crystal  space group  system  functional  remark  result
post-reactive complex in the gas-phase reaction of InCl₂I with HI to give InClI₂ and HCl  -  singlet spin state  ωB97X-D3(BJ)  -  r(In–Cl) of the scissile bond 2.80 Å; Mayer bond order of the In–Cl bond broken in the reaction 0.29; r(H–I) of the scissile bond 4.56 Å; Mayer bond order of the H–I bond broken in the reaction 0.00; d(In–I) for the bond formed by the reaction 2.60 Å; In-I Mayer bond order (bond formed by the reaction) 1.10
non-crystalline Ga-Zn oxide of metal composition Ga:Zn = 1:5  -  Zn atom (neighbours O at 1.96, 1.97 and 2.15 Å; H at 1.65 Å; nearest metal Zn at 2.80 Å; 1.65 Å from the defect) at an O vacancy holding one H (charge -1; as H on metal; the missing O was bonded to 4 Zn; nearest metals Zn at 1.6 Å, Zn at 1.8 Å, Zn at 2.1 Å, Zn at 2.3 Å and Zn at 3.1 Å)  r2SCAN  not checked against measurements; a learned potential made the glass; it may ionize in a larger cell; metals trap two of the electrons, and in HSE06 such forms are almost never as stable as charge +1; without the cell's charged background, about 0.2 eV higher per unit of positive charge; with the core hole its sign may differ  Zn 1s XPS binding energy shift (initial-state approximation) referenced to the mean of all Zn sites in the defect-free film 0.64 eV; initial-state Zn 1s core-level shift (CLS) from the same atom's binding energy in the pristine structure 0.50 eV
Al₇BN₈  Cm  interstitial Ar (Arᵢ), ordered alloy  HSE06  the carriers may be the host's own; a lower state may be missing; this method missed its lab check  lowest stable net charge -2 e
HNMe2 adsorbed on bare 4H-SiC(11-20)  -  coverage 0.93 × 10¹⁴ cm⁻², molecular state  ωB97M-V//r²SCAN+rVV10  the same calculation in r2SCAN+rVV10 missed its lab check  E_slab+ads − E_slab − E_ads,free -2.46 eV
amorphous In-Ga-Zn oxide (In:Ga:Zn = 1:2:1)  -  In atom (bonded to 5 O; 2.97 Å from the defect) at interstitial H (charge +1; as a hydroxyl; nearest metals Ga at 2.5 Å, In at 2.7 Å, In at 3.0 Å, Zn at 3.0 Å and Ga at 3.1 Å)  r2SCAN  not checked against measurements; a learned potential made the glass; without the cell's charged background, about 0.2 eV higher per unit of positive charge; with the core hole its sign may differ  In 1s XPS binding energy shift (initial-state approximation) referenced to the mean of all In sites in the defect-free film 0.39 eV; initial-state In 1s core-level shift (CLS) from the same atom's binding energy in the pristine structure 0.08 eV
rutile SnO2  P42/mnm  N on O's site, charge -1, C2v symmetry, atom: the defect's N, with 3 Sn as neighbours  r2SCAN  -  on-site force constant along the stiffest axis (all other atoms fixed) 36.6 eV/Å²; middle eigenvalue of the on-site force-constant matrix with all other atoms held fixed 24.5 eV/Å²; on-site IFC (softest axis, other atoms fixed) 3.57 eV/Å²
MoC  P-6m2  Bi on Mo's site  r2SCAN  not checked against measurements  dissolution energy of Bi with elemental bulk Bi and Mo as reference states 7.82 eV
alpha-quartz SiO₂  P3₂21  complex of S incorporated on the O sublattice and interstitial H (S(O)–Hᵢ), charge 0, spin 1/2, about C1 symmetry, nucleus: O with 2 Si at 1.61 Å, 2.45 Å from the atom with the most spin  r²SCAN on HSE06 geometries  this charge is never the stable one; in a test radical the isotropic part was over 25% off the all-electron value  a_iso(¹⁷O) -5.98 MHz; ¹⁷O dipolar hyperfine coupling T (A∥ = a_iso + 2T) -2.49 MHz
ordered Hf₀.₅Zr₀.₅O₂  Pc  complex of Sc incorporated on the Hf sublattice and Sr incorporated on the Hf sublattice (Sc(Hf)–Sr(Hf)), polar orthorhombic phase, Hf and Zr in alternate (001) planes, charge 0, spin 1/2, about C1 symmetry, nucleus: Hf with 7 O at 2.02 to 2.24 Å, 2.1 Å from the atom with the most spin  DD-PBE0 on HSE06 geometries  a lower, rearranged state exists; the isotropic part lacks core polarization  Hf-177 isotropic HFCC -24.1 MHz; dipolar ¹⁷⁷Hf hyperfine coupling constant T (A∥ = a_iso + 2T) -0.80 MHz
cubic In₂O₃  -  complex of Mg incorporated on the In sublattice and a vacancy on the In sublattice (Mg(In)–V(In)), In sites: CN = 6 to O, d_avg = 2.18 Å, and CN = 6 to O, d_avg = 2.19 Å, M = 2 μB (q = 0), 1 μB (q = -1)  DD-r²SCAN  the carrier changes its orbital on the way; one vibration describes it poorly; from an extrapolated curve; such barriers missed their lab check, and real ones can be far lower  classical electron trapping barrier from configuration-coordinate potential energy curves, defect charge 0 before capture 0.03 eV; Marcus barrier for conduction-band electron capture by the 0 charge state 0.01 eV
SiCl adsorbed on Si-terminated TaSi₂(101̄2) with 11.8 × 10¹⁴ atoms/cm² of predeposited Si  -  slab area 1.53 × 10⁻¹⁴ cm² per cell  rev-vdW-DF2  this method missed its lab check on clean surfaces; the surface itself rearranges; the layer rearranges into a higher form than its reference, and a lower one may exist  formation energy referenced to gas-phase SiH₄, HCl and H₂ -1.34 eV; ΔE_ads relative to the clean surface (positive = weaker adsorption) 0.25 eV
hydroxyl-covered monoclinic HfO₂(001) with a bridging OH density of 7.6 × 10¹⁴ cm⁻²  -  surface O atom (bonded to 2 Hf, and to B of the adsorbate; 0.1 Å below the adsorbate-free surface's top heavy atom) beside intact adsorbed BCl3, surface concentration Γ = 0.95 nm⁻²  PBEsol ΔSCF on r²SCAN+rVV10 geometries  its lab check passed, but had no case like this  O 1s binding energy (referenced to the vacuum level of the adsorbate-free surface, calibrated to one measured line) 536.43 eV; O 1s BE shift from the substrate signal 1.03 eV
the reaction cyclo[CH2CHCHCHCHCH]* → C6H6* + H* on Ir(100)  -  -  r²SCAN+rVV10//rev-vdW-DF2  not checked against measurements  ΔE_rxn (species adsorbed separately) -0.79 eV
C₂H₄* dissociation to CH₂CH* + H* on the Ti₅Si₃(0001) surface exposing both Si and Ti  -  -  rev-vdW-DF2  the program warned about an electronic state  d_TS(C-H), breaking bond 1.43 Å; modulus of the imaginary harmonic frequency of the transition structure on a rigid slab 884 cm⁻¹; net charge on the adsorbate at the saddle point (Bader partitioning) -1.37 e; zero-point vibrational energy correction to the forward reaction barrier -0.15 eV
diamond cubic Si  Fd3̄m  complex of a S substitutional and a S substitutional (S(Si)–S(Si)), lowest formation energy configuration for each q  DD-r²SCAN  -  relaxation volume ΔV_rel of the +1 charge state, Fermi energy at the valence band edge -0.2 Å³; trace of the relaxation volume tensor for q = +1, E_F at the CBM -2.9 Å³; change in formation energy per unit tensile biaxial strain in the (001) plane for charge state +1 with the Fermi level at the valence band maximum 2 meV/%; strain derivative of the defect formation energy for uniaxial stress along [110] (tensile strain positive), charge state +1, E_F at the VBM, minimum over defect orientations -47 meV/%; maximum strain derivative of the defect formation energy over orientations, uniaxial tension along [110], charge state +1, Fermi level at the VBM 48 meV/%
amorphous In-Ga-Zn-O (In:Ga:Zn = 2:1:3)  -  O atom (bonded to 2 In and 2 Zn; 2.57 Å from the defect) at interstitial H (charge -1; as H on metal; nearest metals Zn at 1.7 Å, Zn at 1.7 Å, Zn at 2.5 Å, Zn at 2.7 Å and In at 3.0 Å)  HSE06 on r²SCAN geometries  such values missed their lab check; a learned potential made the glass; usually not the lowest form at this charge; includes a lasting rearrangement of the glass  ¹⁷O QCC (C_Q) 2.96 MHz
Te-doped GaP (F-43m, 6.25% of P sites substituted, 1.5×10²¹ cm⁻³)  -  periodic charge-neutral doping, pristine r2SCAN lattice constants, SOC not included  r2SCAN  the same calculation in HSE06 missed its lab check  theoretical ΔE_g on doping (host-like band edges) -0.100 eV
the reaction Ti(CH3)2Cp2(g) + 4 SiH3Cl(g) → TiSi2(s) + 2 SiCl2(g) + 5 C2H4(g) + 2 CH4(g)  -  -  r²SCAN+rVV10//rev-vdW-DF2  this method missed its lab check, putting depositions too far uphill  reaction energy (electronic) 1.64 eV; reaction free energy at 200 °C with each gas at 1 bar -0.88 eV; reaction free energy at 300 °C with each gas at 1 bar -1.51 eV; reaction free energy at 400 °C with each gas at 1 bar -2.11 eV
gaseous ZnEt(iPr)  -  name: ethyl(isopropyl)zinc  CCSD(T)//ωB97X-D3(BJ)  not checked against measurements; more diffuse functions might bind the anion more; the ion is at best metastable  adiabatic electron affinity (AEA) -0.38 eV; anion vertical detachment energy 0.18 eV
non-crystalline In-Ga oxide of metal composition In:Ga = 3:1  -  O atom (bonded to 4 In; 2.80 Å from the defect) at an O vacancy holding one H (charge +1; as H on metal; the missing O was bonded to 3 In and 1 Ga; nearest metals In at 2.1 Å, Ga at 2.2 Å, In at 2.2 Å, In at 2.5 Å and In at 3.4 Å)  LAK on r²SCAN geometries  such values missed their lab check; a learned potential made the glass  ¹⁷O QCC (C_Q) 2.15 MHz
reaction SiC(CH3)(NCH3)2* → Me-amd* + Si* on Ni/Si-terminated NiSi(010) (axes b < a < c)  -  Me-amd: N,N'-dimethylacetamidinate  r²SCAN+rVV10//rev-vdW-DF2  not checked against measurements; the surface itself rearranges; a pose that displaces a surface atom is lower  ΔE_rxn (species adsorbed separately) -1.14 eV
PtSSe (S-Pt-Se from the bottom) on PtS₂ bilayer sliding from AbC AbC to AbC BcA stacking  -  stacking order: bottom → top, anions: uppercase, in-plane lattices: strained to match  rev-vdW-DF2  not checked against measurements  lattice constant a 3.585 Å; change in the potential step ΔV = V(vacuum above) − V(vacuum below) 20.1 mV; switchable P_2D (half the absolute change in vertical dipole per area) 0.089 pC/m
aqueous conversion of [WO2(C2H3O2)2(OH)(H2O)]⁻ (distorted octahedral, singlet, ligand bound by 2 carboxyl O) to [WO2(C2H3O2)2(OH)]⁻ (octahedral, singlet, ligand bound by 3 carboxyl O)  -  balanced by liquid water; ligand, in any protonation state: acetate  ωB97M-V/SMD//B3LYP-D4 with no outer waters  not checked against measurements  ΔG°(25 °C) -13.3 kJ/mol
N interstitial near the amorphous HfO₂/amorphous In₃GaZn₂O₈ interface  -  0.6 Å into the amorphous In3GaZn2O8 from interface 2, bonded to 2 O at charge +3, bonded to 2 Hf + 1 In + 1 O at charge -1  HISS  one site in one model; the glass itself may hold the carrier; includes a wider rearrangement of the stack; the same calculation in HSE06 missed its lab check  0/-1 trap level above the valence band edge of amorphous In₃GaZn₂O₈ 3.16 eV